Computed values

Task: estimate the LAK on r2SCAN geometries result for an H atom (neighbours In at 1.82 Å (which has 4 O), In at 1.96 Å (5 O); nearest O at 2.52 and 2.53 Å) at interstitial H (charge -1; as H on metal; nearest metals In at 1.8 Å, In at 2.0 Å, Ga at 2.7 Å, Zn at 2.7 Å and Zn at 3.0 Å) in non-crystalline InGaZnO4 (remark: such values missed their lab check, which had only other elements; a learned potential made the glass; usually not the lowest form at this charge; includes a lasting rearrangement of the glass).
Answer: ²H QCC (C_Q) 0.062 MHz and electric field gradient asymmetry parameter 0.25